HSE06 on r²SCAN+rVV10 geometries gives brookite TiO2 with 2 Al for Ti and 1 O vacancy in 16 formula units (one quasi-random cell, stress-free, space group P1) (remark: not checked against measurements; the brookite cell's phonons weren't tested) a theoretical band gap of 3.97 eV.
rev-vdW-DF2//r²SCAN+rVV10 gives SF6 on amorphous Si3N4 bearing NH2 and NH at 4.3 and 4.3 per nm², respectively (coverage 0.86 per nm², intact) (remark: not checked against measurements; one small patch, and a learned potential made the glass; the surface is metastable, as it has a lower form) an adsorption energy (negative if bound) of -0.23 eV.
r²SCAN+rVV10//rev-vdW-DF2 predicts that the reaction MoCp(NO)* → Mo(Cp)* + NO* on Mo(321) (remark: this method puts whole depositions too far uphill) has a reaction energy (each species adsorbed separately) of 0.11 eV.
RPBE//r²SCAN+rVV10 gives the reaction H2O(g) → OH* + H* (dissociative adsorption) at neighbouring atoms of two dimers in one row (bare Ge and bare Ge) on clean Ge(001)-2×1 (2.56 nm² cell) (remark: r2SCAN+rVV10 missed its lab check on barriers) an activation barrier (from the adsorbed state) of 0.86 eV, a transition-state energy (relative to the separated reactants) of 0.67 eV and a reverse barrier of 1.10 eV.